Relaxed structures from a DFT study of interstitial Li at the P core of the Lomer edge dislocation in GaP (F-43m)

They can include metastable forms and reference structures, such as a clean host or a free molecule. Learned potentials proposed many of the starting structures, and made any amorphous part.

The defect in the dipole's cell (Ga280LiP280, net moment 1 μB), relaxed in r2SCAN:
561
Lattice="19.1433 -19.3605 -1.9294 19.1434 19.3605 1.9258 0 0 15.4207" pbc="T T T"
Ga 27.326 -6.135 -0.051
Ga 31.376 -6.136 -0.05
Ga 19.167 -17.298 -0.002
P 17.374 -15.853 -0.003
P 21.183 -15.92 -0.003
Ga 19.655 -11.769 -0.003
Ga 23.482 -11.815 -0.005
Ga 15.906 -11.67 -0.002
Ga 12.145 -11.507 -0.002
P 25.486 -10.471 -0.012
P 21.592 -10.386 -0.003
P 10.207 -10.254 -0.001
P 14.076 -10.259 -0.002
P 17.819 -10.335 -0.002
Ga 8.295 -6.413 -0.001
Ga 12.119 -6.413 -0.002
Ga 15.87 -6.309 -0.002
Ga 19.59 -6.22 -0.003
Ga 23.441 -6.209 -0.008
P 10.207 -5.158 -0.001
P 6.46 -5.022 -0.001
P 13.954 -5.022 -0.002
P 17.656 -4.839 -0.003
P 21.466 -4.826 -0.003
P 25.339 -4.762 -0.009
P 33.363 -4.762 -0.01
P 29.352 -4.668 -0.025
Ga 8.997 -1.189 -0.003
Ga 11.418 -1.189 0
Ga 5.323 -0.791 0
Ga 15.091 -0.791 -0.003
Ga 1.468 -0.712 0
Ga 18.947 -0.712 -0.002
Ga 22.833 -0.663 -0.003
Ga 35.869 -0.663 -0.005
Ga 26.767 -0.565 -0.009
Ga 31.935 -0.565 -0.008
P 18.787 -18.645 1.925
Ga 21.391 -14.555 1.925
Ga 17.587 -14.5 1.926
P 23.402 -13.206 1.925
P 19.546 -13.133 1.926
P 15.835 -12.993 1.926
Ga 25.431 -9.071 1.925
Ga 10.207 -8.963 1.926
Ga 14.066 -8.967 1.926
Ga 17.82 -8.996 1.925
Ga 21.59 -9 1.925
P 8.273 -7.702 1.927
P 12.141 -7.702 1.926
P 15.945 -7.624 1.926
P 19.687 -7.589 1.925
P 23.524 -7.611 1.925
P 27.377 -7.587 1.926
Li 29.351 -6.162 1.928
Ga 10.207 -3.879 1.926
Ga 6.577 -3.715 1.926
Ga 13.838 -3.715 1.926
Ga 17.466 -3.482 1.925
Ga 21.287 -3.45 1.925
Ga 25.226 -3.363 1.924
Ga 33.477 -3.363 1.924
Ga 29.351 -3.179 1.92
P 8.451 -2.426 1.925
P 11.963 -2.427 1.927
P 4.917 -2.128 1.927
P 15.497 -2.128 1.925
P 19.285 -2.063 1.925
P 23.145 -2.03 1.925
P 35.556 -2.03 1.924
P 27.148 -1.915 1.924
P 31.555 -1.917 1.924
Ga 7.856 1.829 1.927
Ga 12.558 1.829 1.926
Ga 3.883 2.012 1.927
Ga 16.532 2.012 1.925
Ga 20.391 2.062 1.926
Ga 24.158 2.131 1.925
Ga 34.542 2.131 1.924
Ga 27.697 2.571 1.925
Ga 31.001 2.569 1.924
P 10.207 2.979 1.926
P 5.988 3.328 1.926
P 14.427 3.328 1.925
P 18.375 3.44 1.926
P 22.182 3.508 1.924
P 25.755 3.772 1.925
P 32.944 3.771 1.924
P 29.35 4.116 1.924
Ga 8.263 7.399 1.926
Ga 12.152 7.399 1.925
Ga 16.076 7.545 1.924
Ga 19.903 7.592 1.925
Ga 23.651 7.692 1.925
Ga 27.413 7.853 1.925
P 10.207 8.866 1.915
P 14.072 8.89 1.918
P 17.965 8.974 1.925
P 21.739 9.026 1.925
P 25.482 9.101 1.925
Ga 19.968 13.14 1.925
Ga 23.688 13.052 1.925
Ga 16.117 13.151 1.921
P 18.092 14.535 1.925
P 21.901 14.522 1.925
P 34.055 0.801 3.849
Ga 19.166 -17.299 3.853
P 17.37 -15.858 3.854
P 21.182 -15.921 3.853
Ga 19.656 -11.768 3.853
Ga 23.482 -11.816 3.855
Ga 15.906 -11.669 3.853
Ga 12.145 -11.507 3.854
P 25.486 -10.472 3.861
P 21.593 -10.386 3.854
P 10.207 -10.254 3.854
P 14.076 -10.259 3.853
P 17.819 -10.335 3.853
Ga 8.295 -6.413 3.854
Ga 12.119 -6.413 3.853
Ga 15.87 -6.309 3.853
Ga 19.589 -6.22 3.853
Ga 23.44 -6.21 3.858
Ga 27.325 -6.132 3.902
Ga 31.377 -6.132 3.901
P 10.207 -5.158 3.854
P 6.46 -5.022 3.854
P 13.954 -5.022 3.854
P 17.656 -4.839 3.853
P 21.466 -4.826 3.853
P 25.338 -4.761 3.858
P 33.364 -4.761 3.857
P 29.351 -4.658 3.875
Ga 8.997 -1.189 3.853
Ga 11.418 -1.189 3.855
Ga 5.323 -0.791 3.855
Ga 15.091 -0.791 3.853
Ga 1.467 -0.712 3.855
Ga 18.948 -0.712 3.853
Ga 22.834 -0.663 3.854
Ga 35.869 -0.663 3.852
Ga 26.766 -0.567 3.857
Ga 31.935 -0.567 3.856
P 7.424 0.514 3.854
P 12.99 0.514 3.854
P 3.519 0.666 3.855
P 16.896 0.666 3.852
P 20.771 0.715 3.853
P 24.647 0.802 3.85
P 28.229 1.293 3.853
P 30.468 1.29 3.852
Ga 10.207 4.441 3.854
Ga 6.146 4.708 3.854
Ga 14.269 4.708 3.854
Ga 18.167 4.805 3.853
Ga 21.97 4.861 3.854
Ga 25.659 5.093 3.852
Ga 33.041 5.092 3.851
Ga 29.351 5.364 3.851
P 8.246 5.961 3.854
P 12.168 5.961 3.854
P 16.155 6.154 3.854
P 20.012 6.228 3.854
P 23.721 6.369 3.853
P 27.418 6.572 3.852
P 31.283 6.572 3.852
Ga 10.208 10.267 3.855
Ga 14.127 10.288 3.855
Ga 17.967 10.361 3.853
Ga 21.737 10.365 3.853
Ga 25.491 10.394 3.853
P 16.034 11.75 3.853
P 23.612 11.737 3.852
P 12.181 11.773 3.855
P 19.87 11.772 3.853
Ga 18.272 15.911 3.853
Ga 22.092 15.879 3.853
P 20.272 17.297 3.853
P 18.787 -18.645 5.781
Ga 21.391 -14.555 5.78
Ga 17.588 -14.499 5.78
P 23.402 -13.207 5.782
P 19.546 -13.132 5.78
P 15.835 -12.993 5.781
Ga 10.207 -8.963 5.781
Ga 14.067 -8.967 5.781
Ga 17.821 -8.996 5.781
Ga 21.595 -8.997 5.782
Ga 25.472 -9.035 5.787
P 8.273 -7.702 5.782
P 12.141 -7.702 5.781
P 15.946 -7.624 5.781
P 19.688 -7.589 5.781
P 23.528 -7.613 5.783
P 27.409 -7.58 5.797
Ga 10.207 -3.879 5.782
Ga 6.577 -3.715 5.782
Ga 13.837 -3.715 5.781
Ga 17.465 -3.481 5.781
Ga 21.284 -3.449 5.782
Ga 25.219 -3.358 5.791
Ga 33.483 -3.358 5.79
Ga 29.351 -3.193 5.825
P 8.451 -2.426 5.78
P 11.963 -2.427 5.783
P 4.918 -2.128 5.783
P 15.496 -2.128 5.78
P 19.284 -2.063 5.781
P 23.141 -2.029 5.782
P 35.561 -2.028 5.78
P 27.143 -1.916 5.781
P 31.559 -1.916 5.78
Ga 7.856 1.829 5.782
Ga 12.559 1.829 5.781
Ga 3.882 2.011 5.783
Ga 16.533 2.011 5.781
Ga 20.392 2.061 5.781
Ga 24.166 2.127 5.781
Ga 34.535 2.127 5.78
Ga 27.7 2.573 5.78
Ga 30.999 2.571 5.779
P 10.207 2.979 5.782
P 5.987 3.328 5.782
P 14.427 3.327 5.782
P 18.376 3.44 5.781
P 22.187 3.503 5.781
P 25.757 3.773 5.78
P 32.942 3.771 5.779
P 29.35 4.12 5.779
Ga 8.263 7.399 5.783
Ga 12.152 7.399 5.783
Ga 16.076 7.544 5.784
Ga 19.902 7.593 5.781
Ga 23.651 7.692 5.78
Ga 27.413 7.853 5.78
P 10.207 8.865 5.793
P 14.072 8.888 5.791
P 17.965 8.975 5.782
P 21.738 9.027 5.78
P 25.482 9.101 5.78
Ga 19.968 13.14 5.781
Ga 23.688 13.052 5.78
Ga 16.118 13.151 5.787
P 18.092 14.535 5.782
P 21.901 14.522 5.781
Ga 19.167 -17.298 7.708
P 17.373 -15.854 7.707
P 21.183 -15.92 7.708
Ga 19.656 -11.768 7.708
Ga 23.486 -11.811 7.709
Ga 15.906 -11.669 7.708
Ga 12.145 -11.507 7.709
P 25.487 -10.467 7.71
P 21.593 -10.386 7.709
P 10.207 -10.253 7.709
P 14.076 -10.259 7.708
P 17.819 -10.335 7.708
Ga 8.295 -6.413 7.709
Ga 12.119 -6.413 7.709
Ga 15.871 -6.308 7.709
Ga 19.592 -6.22 7.709
Ga 23.451 -6.205 7.71
Ga 27.379 -6.13 7.72
Ga 31.324 -6.131 7.72
P 10.207 -5.158 7.709
P 6.46 -5.022 7.709
P 13.955 -5.022 7.709
P 17.657 -4.839 7.708
P 21.469 -4.826 7.708
P 25.356 -4.771 7.71
P 33.345 -4.771 7.708
P 29.351 -4.679 7.718
Ga 8.996 -1.189 7.708
Ga 11.418 -1.189 7.711
Ga 5.323 -0.791 7.711
Ga 15.091 -0.791 7.708
Ga 1.467 -0.712 7.711
Ga 18.947 -0.712 7.709
Ga 22.832 -0.664 7.71
Ga 35.869 -0.663 7.708
Ga 26.771 -0.569 7.709
Ga 31.93 -0.569 7.709
P 7.424 0.514 7.71
P 12.989 0.514 7.709
P 3.519 0.666 7.711
P 16.895 0.666 7.708
P 20.77 0.715 7.709
P 24.649 0.798 7.71
P 34.052 0.797 7.709
P 28.229 1.294 7.707
P 30.469 1.292 7.706
Ga 10.207 4.443 7.71
Ga 6.147 4.709 7.71
Ga 14.268 4.709 7.709
Ga 18.167 4.805 7.709
Ga 21.969 4.862 7.707
Ga 25.659 5.093 7.708
Ga 33.041 5.092 7.707
Ga 29.35 5.364 7.708
P 8.246 5.962 7.712
P 12.168 5.962 7.712
P 16.156 6.153 7.711
P 20.011 6.229 7.708
P 23.721 6.369 7.707
P 27.418 6.572 7.708
P 31.283 6.572 7.707
Ga 10.208 10.32 7.714
Ga 14.087 10.325 7.717
Ga 17.963 10.363 7.71
Ga 21.736 10.366 7.708
Ga 25.491 10.394 7.708
P 16.03 11.747 7.712
P 23.612 11.737 7.708
P 12.149 11.78 7.726
P 19.869 11.772 7.709
Ga 18.274 15.912 7.71
Ga 22.093 15.879 7.709
P 20.274 17.298 7.708
P 18.788 -18.645 9.635
Ga 21.392 -14.554 9.635
Ga 17.588 -14.499 9.636
P 23.403 -13.206 9.635
P 19.546 -13.133 9.636
P 15.835 -12.993 9.636
Ga 10.207 -8.963 9.637
Ga 14.067 -8.967 9.636
Ga 17.822 -8.995 9.636
Ga 21.597 -8.996 9.635
Ga 25.479 -9.033 9.635
P 8.273 -7.702 9.637
P 12.141 -7.703 9.636
P 15.946 -7.624 9.636
P 19.689 -7.589 9.635
P 23.531 -7.613 9.635
P 27.411 -7.576 9.636
Ga 10.207 -3.879 9.637
Ga 6.577 -3.715 9.637
Ga 13.838 -3.715 9.636
Ga 17.466 -3.482 9.636
Ga 21.288 -3.449 9.635
Ga 25.228 -3.366 9.635
Ga 33.475 -3.366 9.634
Ga 29.351 -3.225 9.634
P 8.451 -2.426 9.636
P 11.963 -2.427 9.638
P 4.917 -2.128 9.638
P 15.497 -2.128 9.636
P 19.285 -2.063 9.636
P 23.146 -2.03 9.636
P 35.556 -2.03 9.634
P 27.154 -1.923 9.635
P 31.549 -1.923 9.635
Ga 7.857 1.83 9.637
Ga 12.557 1.83 9.637
Ga 3.883 2.012 9.638
Ga 16.531 2.012 9.636
Ga 20.391 2.062 9.636
Ga 24.159 2.13 9.635
Ga 34.54 2.129 9.634
Ga 27.697 2.571 9.636
Ga 31.001 2.569 9.635
P 10.207 2.98 9.637
P 5.988 3.328 9.638
P 14.426 3.328 9.637
P 18.375 3.44 9.637
P 22.183 3.507 9.635
P 25.755 3.772 9.635
P 32.944 3.771 9.634
P 29.35 4.116 9.635
Ga 8.266 7.41 9.637
Ga 12.149 7.409 9.637
Ga 16.072 7.549 9.637
Ga 19.902 7.593 9.636
Ga 23.651 7.692 9.635
Ga 27.412 7.854 9.635
P 10.207 8.876 9.639
P 14.071 8.893 9.639
P 17.964 8.974 9.637
P 21.738 9.026 9.636
P 25.481 9.101 9.635
Ga 19.965 13.141 9.637
Ga 23.687 13.052 9.635
Ga 16.108 13.155 9.639
P 18.089 14.535 9.637
P 21.9 14.521 9.636
Ga 19.166 -17.299 11.563
P 17.37 -15.857 11.563
P 21.182 -15.921 11.562
Ga 19.657 -11.767 11.563
Ga 23.486 -11.811 11.562
Ga 15.906 -11.669 11.563
Ga 12.145 -11.507 11.564
P 25.487 -10.468 11.56
P 21.594 -10.386 11.562
P 10.207 -10.254 11.564
P 14.076 -10.259 11.564
P 17.819 -10.335 11.563
Ga 8.295 -6.413 11.564
Ga 12.119 -6.413 11.564
Ga 15.871 -6.309 11.564
Ga 19.592 -6.22 11.562
Ga 23.45 -6.205 11.56
Ga 27.379 -6.127 11.551
Ga 31.323 -6.128 11.55
P 10.207 -5.158 11.564
P 6.46 -5.022 11.564
P 13.955 -5.022 11.564
P 17.657 -4.839 11.563
P 21.469 -4.826 11.562
P 25.356 -4.77 11.561
P 33.346 -4.77 11.56
P 29.351 -4.674 11.554
Ga 8.997 -1.189 11.563
Ga 11.418 -1.189 11.566
Ga 5.323 -0.791 11.565
Ga 15.091 -0.791 11.563
Ga 1.468 -0.712 11.565
Ga 18.947 -0.712 11.563
Ga 22.832 -0.663 11.561
Ga 35.87 -0.663 11.56
Ga 26.767 -0.569 11.561
Ga 31.934 -0.569 11.56
P 7.425 0.514 11.565
P 12.989 0.514 11.564
P 3.519 0.666 11.565
P 16.895 0.667 11.563
P 20.771 0.715 11.563
P 24.648 0.8 11.56
P 34.054 0.799 11.559
P 28.229 1.292 11.564
P 30.469 1.289 11.562
Ga 10.207 4.446 11.564
Ga 6.148 4.711 11.565
Ga 14.266 4.711 11.564
Ga 18.165 4.806 11.564
Ga 21.97 4.861 11.563
Ga 25.658 5.093 11.562
Ga 33.041 5.092 11.561
Ga 29.351 5.364 11.561
P 8.247 5.965 11.565
P 12.167 5.965 11.564
P 16.155 6.154 11.564
P 20.011 6.228 11.564
P 23.721 6.369 11.563
P 27.418 6.572 11.562
P 31.283 6.572 11.562
Ga 10.207 10.325 11.565
Ga 14.079 10.327 11.565
Ga 17.96 10.365 11.564
Ga 21.736 10.366 11.563
Ga 25.491 10.394 11.563
P 16.027 11.747 11.564
P 23.612 11.737 11.563
P 12.148 11.783 11.565
P 19.868 11.771 11.563
Ga 18.271 15.912 11.564
Ga 22.092 15.879 11.563
P 20.272 17.297 11.563
P 18.787 -18.645 13.491
Ga 21.391 -14.555 13.49
Ga 17.588 -14.499 13.49
P 23.402 -13.207 13.488
P 19.546 -13.132 13.49
P 15.835 -12.993 13.491
Ga 10.207 -8.963 13.492
Ga 14.067 -8.967 13.491
Ga 17.821 -8.996 13.491
Ga 21.595 -8.998 13.489
Ga 25.472 -9.035 13.482
P 8.273 -7.703 13.492
P 12.141 -7.702 13.491
P 15.946 -7.624 13.491
P 19.688 -7.589 13.49
P 23.528 -7.613 13.487
P 27.409 -7.581 13.473
Ga 10.207 -3.879 13.492
Ga 6.577 -3.715 13.492
Ga 13.837 -3.715 13.492
Ga 17.464 -3.481 13.49
Ga 21.284 -3.449 13.489
Ga 25.218 -3.357 13.48
Ga 33.484 -3.358 13.479
Ga 29.351 -3.191 13.453
P 8.451 -2.426 13.491
P 11.963 -2.427 13.493
P 4.918 -2.128 13.493
P 15.496 -2.128 13.491
P 19.283 -2.063 13.49
P 23.139 -2.029 13.49
P 35.562 -2.028 13.488
P 27.14 -1.915 13.488
P 31.562 -1.915 13.488
Ga 7.857 1.83 13.492
Ga 12.558 1.83 13.491
Ga 3.883 2.012 13.493
Ga 16.532 2.012 13.49
Ga 20.392 2.061 13.49
Ga 24.166 2.127 13.489
Ga 34.535 2.127 13.488
Ga 27.7 2.573 13.489
Ga 30.999 2.57 13.488
P 10.207 2.981 13.491
P 5.988 3.328 13.492
P 14.426 3.328 13.491
P 18.376 3.44 13.491
P 22.187 3.503 13.491
P 25.757 3.773 13.49
P 32.942 3.77 13.489
P 29.35 4.12 13.49
Ga 8.266 7.409 13.492
Ga 12.149 7.409 13.491
Ga 16.071 7.549 13.491
Ga 19.901 7.594 13.49
Ga 23.65 7.693 13.49
Ga 27.413 7.853 13.49
P 10.207 8.876 13.49
P 14.071 8.892 13.49
P 17.964 8.975 13.49
P 21.738 9.027 13.49
P 25.482 9.101 13.49
Ga 19.966 13.141 13.49
Ga 23.687 13.052 13.49
Ga 16.108 13.155 13.489
P 18.089 14.535 13.491
P 21.9 14.521 13.491
P 7.425 0.514 15.42
P 12.989 0.514 15.419
P 3.519 0.666 15.421
P 16.895 0.666 15.418
P 20.77 0.715 15.419
P 24.646 0.801 15.42
P 34.055 0.801 15.419
P 28.229 1.295 15.417
P 30.469 1.291 15.416
Ga 10.207 4.443 15.419
Ga 6.147 4.709 15.419
Ga 14.267 4.709 15.418
Ga 18.167 4.805 15.418
Ga 21.969 4.862 15.417
Ga 25.658 5.093 15.418
Ga 33.041 5.092 15.417
Ga 29.35 5.364 15.418
P 8.246 5.962 15.417
P 12.168 5.962 15.417
P 16.156 6.153 15.417
P 20.011 6.229 15.417
P 23.721 6.369 15.418
P 27.418 6.572 15.418
P 31.283 6.572 15.417
Ga 10.208 10.32 15.415
Ga 14.086 10.325 15.412
Ga 17.963 10.363 15.417
Ga 21.736 10.366 15.418
Ga 25.491 10.394 15.418
P 16.03 11.747 15.416
P 23.612 11.737 15.418
P 12.149 11.78 15.402
P 19.869 11.771 15.418
Ga 18.274 15.912 15.417
Ga 22.093 15.879 15.418
P 20.275 17.298 15.418
